Simulation summary

Within r2SCAN, the O atom (of those within 4 Å) whose 1s level changes most at interstitial H (charge -1) in amorphous indium gallium zinc oxide with an atomic ratio of In:Ga:Zn = 1:3:6 (remark: such values missed their lab check; a learned potential made the glass; some sites include a lasting rearrangement of the glass; most sites probably have a lower form) is found to have an unsigned ¹⁷O QCC (C_Q), avg. of the 7 O(1 Ga, 3 Zn) sites of 2.85 MHz, a magnitude of the ¹⁷O quadrupole coupling constant C_Q (e²qQ/h), mean of 3 sites bonded to 1 In, 1 Ga and 1 Zn of 4.57 MHz and a size of the quadrupole coupling C_Q of ¹⁷O, mean over the 3 sites where it's bonded to 4 Zn of 1.88 MHz. Within r2SCAN, a hydroxyl's O at an O vacancy holding two H (charge +2) in amorphous Ga-Zn mixed oxide with a molar Ga-to-Zn ratio of 5:1 (remark: such values missed their lab check; a learned potential made the glass) is found to have a mean magnitude of the ¹⁷O quadrupolar coupling constant C_Q over 8 sites of 6.20 MHz, a ¹⁷O C_Q magnitude (min of 8 sites) of 3.37 MHz, a largest absolute ¹⁷O quadrupole coupling constant C_Q among 8 sites of 8.14 MHz and a 1σ scatter of absolute ¹⁷O C_Q values over 8 sites of 1.42 MHz. Within HSE06 on r2SCAN geometries, the O atom (of those within 4 Å) whose 1s level changes most at an O vacancy holding one H (charge +1) in amorphous indium gallium zinc oxide with an atomic ratio of In:Ga:Zn = 2:1:2 (remark: such values missed their lab check; a learned potential made the glass; some sites include a lasting rearrangement of the glass) is found to have a mean magnitude of the ¹⁷O quadrupolar coupling constant C_Q over 21 sites of 3.56 MHz, a ¹⁷O C_Q magnitude (min of 21 sites) of 1.59 MHz, a largest absolute ¹⁷O quadrupole coupling constant C_Q among 21 sites of 6.26 MHz and a 1σ scatter of absolute ¹⁷O C_Q values over 21 sites of 1.32 MHz. Within r2SCAN, a hydroxyl's O at interstitial H (charge +1) in amorphous In2O3 (remark: such values missed their lab check; a learned potential made the glass; some sites aren't minima in HSE06; some sites include a lasting rearrangement of the glass) is found to have a mean magnitude of the ¹⁷O quadrupolar coupling constant C_Q over 29 sites of 5.22 MHz, a ¹⁷O C_Q magnitude (min of 29 sites) of 2.82 MHz, a largest absolute ¹⁷O quadrupole coupling constant C_Q among 29 sites of 6.54 MHz, a 1σ scatter of absolute ¹⁷O C_Q values over 29 sites of 0.92 MHz, a size of the quadrupole coupling C_Q of ¹⁷O, mean over the 6 sites where it's bonded to 2 In of 5.35 MHz and a size of the quadrupole coupling C_Q of ¹⁷O, mean over the 22 sites where it's bonded to 3 In of 5.20 MHz.